First-principles data

compound  space group  system  method  remark  result
Hf4N3  R3m, #160  -  DFT-LDA  -  calculated band gap 0.00 eV
AlZn2Ti2  Cmmm, #65  (150) slab  DFT (r2SCAN)  -  WF 4.45 eV
Ba2NbN3  C2/c  -  r2SCAN+rVV10  -  crystallographic density D_x 5.71 g/cc; signed distance to the hull of all other phases (positive above) -113 meV/atom; cohesive energy (E_coh) 5.58 eV/atom
Cu2CdGeTe2Se2  C2  interstitial Ag  the study of a defect (r2SCAN+rVV10, against HSE06's band edges)  -  formation energy of the defect with the Fermi level at mid-gap, under growth conditions that favour it 1.03 eV; interstitial E_f at E_F = E_g/2 (elemental chemical potential) 0.98 eV
Nb2Ta2BaO6  P4/mmm, #123  -  DFT (r2SCAN)  -  crystallographic density D_x 9.05 g/cc; signed distance to the hull of all other phases (positive above) 10 meV/atom; cohesive energy (E_coh) 7.03 eV/atom; density of states at the Fermi level 0.18 per eV per atom
Zn16Si16Sb31N  C2, #5  (31-1) slab  DFT (r2SCAN)  may be polar  surface energy 0.63 J m-2
RhNiSb6  C2/m, #12  slab: large  DFT (r2SCAN)  -  H adsorption energy (r2SCAN) -0.13 eV
TlLiRb2Cl6  Fm-3m, #225  -  r2SCAN+rVV10  -  E_f -1.77 eV/atom
CdAgY2  P4/mmm, #123  -  DFT (r2SCAN)  -  calculated band gap 0.00 eV
InHf3N  Cmcm, #63  -  DFT (PBEsol)  -  magnetization M 0.00 μ_B/atom
Hf2Sb3Te  P4mm, #99  -  r2SCAN+rVV10  -  cell volume per atom 24.3 Å3/atom
IrNiCa2O6  P21/c, #14  -  DFT (r2SCAN)  -  crystallographic density D_x 6.31 g/cc; signed distance to the hull of all other phases (positive above) -7 meV/atom; cohesive energy (E_coh) 5.25 eV/atom